{"compound": "Be4Se3S", "space_group": "P-43m, cubic", "system": "(210) face", "method": "r2SCAN", "surface energy [J/m2]": 1.05}